Simulation summary

Crystal & Symmetry & Case & Theory & Remark & Result \\
\hline
InF$_{3}$ bulk & R-3c & etch reaction InF3(s) + Hacnac(g) → InF2(acnac)(g) + HF(g) (acnac = 4-iminopent-2-en-2-olate) & rev-vdW-DF2//r²SCAN+rVV10 & only r2SCAN+rVV10 has a lab check's verdict & overall ΔE per removed atom 2.12 eV \\
MoO2Cl2 adsorbed on Si(111), with one F on each top Si atom & - & coverage 0.87 per nm², intact & ωB97M-V//r²SCAN+rVV10 & not checked against measurements; an idealized termination & adsorbate binding energy E$_{b}$ (more negative = stronger binding) -0.48 eV \\
amorphous indium gallium zinc oxide with an atomic ratio of In:Ga:Zn = 1:4:1 & - & O atom (bonded to 1 In and 3 Ga; 2.48 Å from the defect) at an O vacancy holding one H (charge -1; as H on metal; the missing O was bonded to 1 In, 1 Ga and 2 Zn; nearest metals Zn at 1.9 Å, Zn at 2.0 Å, Ga at 2.2 Å, In at 2.2 Å and Ga at 3.4 Å) & r2SCAN & such values missed their lab check; a learned potential made the glass; metals trap two of the electrons, and in HSE06 such forms are almost never as stable as charge +1; includes a lasting rearrangement of the glass & electric quadrupole coupling constant C_Q of the O-17 nucleus 4.23 MHz; EFG asymmetry parameter η 0.42 \\
zircon-type ZrSiO$_{4}$ & - & F$_\text{O}$–Vac$_\text{Zr}$ pair, charge -1, atom: O with 1 O at 1.49 Å and 1 Si at 1.70 Å, 1.9 Å from the defect & r2SCAN & - & O Bader charge q (ground state) -0.79 e; change in O Bader charge relative to the perfect crystal 0.69 e \\
amorphous ternary oxide containing indium and zinc in a mole ratio of 1 to 1 & - & Zn atom (neighbours O at 1.95, 1.95 and 2.08 Å; H at 1.61 Å; nearest metal Zn at 2.72 Å; 1.61 Å from the defect) at interstitial H (charge -1; as H on metal; nearest metals Zn at 1.6 Å, Zn at 1.6 Å, In at 2.9 Å, In at 2.9 Å and In at 3.2 Å) & LAK ΔSCF on r²SCAN geometries & not checked against measurements; a learned potential made the glass; usually not the lowest form at this charge; includes a lasting rearrangement of the glass; without the cell's charged background, about 0.2 eV higher per unit of positive charge & Zn 2p core-level binding energy shift relative to the Zn average in the defect-free film 0.10 eV \\
bare MgO(100) & - & band of the C-H stretch of CH3 bonded to N (the highest in wavenumber of 3 such; 2 modes per cell) at the reacting site after the step SiMe3(NMe2) → SiMe3* + NMe2*, 1.4 nm² cell & r²SCAN+rVV10 & such values missed their lab check in r2SCAN+rVV10; the product may have lower forms & intensity-weighted average harmonic wavenumber 3032 cm-1; ν$_{anh}$ (Morse estimate) 2901 cm-1; ν̃_harm with H replaced by ²H 2234 cm-1 \\
the reaction Zn(iPr-amd)(C2H5)* → Zn(iPr-amd)* + C2H5* on Co(0001) & - & iPr-amd: N,N'-diisopropylacetamidinate & r²SCAN+rVV10//rev-vdW-DF2 & the same calculation in rev-vdW-DF2 missed its lab check & intrinsic activation energy of the surface step, from the adsorbed reactant 0.43 eV; E$_{TS}$ relative to the gas-phase reactant -2.21 eV \\
Si2 V1 & P6$_{2}$22, No. 180 & N$_\text{i}$ diffusion & PBEsol on rescaled r²SCAN geometries & not checked against measurements; by separate channels that join only at a higher energy & migration energy E$_{m}$ within the (001) plane excluding ZPE 0.54 eV; migration energy E$_{m}$ within the (001) plane including r2SCAN ZPE 0.50 eV \\
amorphous indium gallium zinc oxide with an atomic ratio of In:Ga:Zn = 3:2:1 & - & O atom (bonded to 3 In and 1 Zn; 3.93 Å from the defect) at an O vacancy with one H 2.3 Å away (charge -1; as H on metal; the missing O was bonded to 2 In and 2 Ga; the metals nearest to the vacant site are In at 1.8 Å, Ga at 2.2 Å, In at 2.4 Å, Ga at 2.4 Å and In at 2.8 Å) & HSE06 on r²SCAN geometries & such values missed their lab check; a learned potential made the glass; metals trap two of the electrons, and in HSE06 such forms are almost never as stable as charge +1 & electric quadrupole coupling constant C_Q of the O-17 nucleus 1.58 MHz \\
amorphous indium gallium zinc oxide with an atomic ratio of In:Ga:Zn = 2:1:3 & - & O atom (neighbours Zn at 2.00 Å (which has 4 O), Zn at 2.02 Å (4 O), Zn at 2.07 Å (4 O), In at 2.12 Å (4 O); 2.32 Å from the defect) at an O vacancy (charge +2; the missing O was bonded to 2 In and 1 Zn; nearest metals Zn at 2.1 Å, In at 2.4 Å, In at 2.8 Å, Zn at 3.1 Å and Zn at 3.1 Å) & r2SCAN & not checked against measurements; a learned potential made the glass; includes a lasting rearrangement of the glass; without the cell's charged background, about 0.2 eV higher per unit of positive charge; with the core hole its sign may differ & initial-state O 1s binding energy relative to the average for oxygen in the defect-free film 0.73 eV; O 1s BE shift (initial state only, same atom, defective minus pristine) 1.06 eV \\
alpha-quartz SiO$_{2}$ & P3$_{2}$21, No. 154 & C$_\text{Si}$–F$_\text{i}$ pair, total magnetization (μB): 0 for q = +1, 1 for q = 0 & r2SCAN & the same atoms are lower as another defect; it has rearranged away from the named sites; from an extrapolated curve; such values missed their lab check & reorganization energy in charge state +1, from the optimized geometry of charge state 0 3.49 eV; reorganization energy in charge state 0, from the optimized geometry of charge state +1 14.78 eV \\
monoclinic ZrO$_{2}$ & P2$_{1}$/c, No. 14 & Cl$_\text{O}$–O$_\text{i}$ pair, charge -2, spin 1/2, on the O site with 3 Zr at a mean 2.09 Å, about C1 symmetry, nucleus: Zr with 6 O at 2.11 to 2.28 Å and 1 Cl at 2.48 Å, with the most spin & DD-PBE0 on HSE06 geometries & - & Voronoi spin population of the atom 0.411 electrons \\